Compound & Symmetry & Theory & Atomic volume [Å^3/atom] \\
\hline
Ga5P2As3 & R3m & DFT-PBEsol & 21.6 \\